monoclinic hafnium zirconate (HfZrO4) in Pc, monoclinic, C on the O site, polar orthorhombic phase, alternating Hf and Zr (001) planes, +2 charge state, 4-fold coordinated O site, C1 symmetry / HSE06 at r²SCAN's lattice / ⟨d(C–O)⟩ over 2 O neighbors of the defect C 1.470 Å
alpha-quartz silicon(IV) oxide in P3221, trigonal, complex formed by C on the Si site and an O-site vacancy, charge state -2, C1 symmetry / PBEsol at r²SCAN's lattice (remark: the structure may be metastable in r2SCAN) / ⟨d(C–O)⟩ over 2 O neighbors of the defect C 1.424 Å
monoclinic HfO2 in P21/c, C on O's site next to Ti on Hf's site, charge +2, at a 3-fold site of O, C1 symmetry / r2SCAN / ⟨d(C–O)⟩ over 2 O neighbors of the defect C 1.484 Å / net μ_spin 0 μB
bixbyite In2O3 in Ia-3, Al on In's site next to C on O's site, charge +2, C1 symmetry / RPBE at r²SCAN's lattice (remark: the structure may be metastable in r2SCAN) / ⟨d(C–O)⟩ over 2 O neighbors of the defect C 1.291 Å / ⟨d(Al–O)⟩ over 3 O neighbors of the defect Al 1.789 Å
monoclinic ZrO2 in P21/c, C on O's site next to Si on Zr's site, charge +2, at a 3-fold site of O, C1 symmetry / RPBE at r²SCAN's lattice / ⟨d(C–O)⟩ over 2 O neighbors of the defect C 1.447 Å / ⟨d(Si–O)⟩ over 2 O neighbors of the defect Si 1.762 Å
α-aluminum(III) oxide, C on the O site, charge state +2, C1 symmetry / PBEsol at r²SCAN's lattice / ⟨d(C–O)⟩ over 2 O neighbors of the defect C 1.550 Å
beta-gallium sesquioxide in C2/m, monoclinic, complex formed by Be on the Ga site and C on the O site, net charge +3, Ga and O sites with coordination numbers 6 and 4 respectively, near-Cs geometry of C1 symmetry / HSE06 at r²SCAN's lattice / ⟨d(C–O)⟩ over 2 O neighbors of the defect C 1.279 Å / minimum Be-O bond distance at the defect site 1.564 Å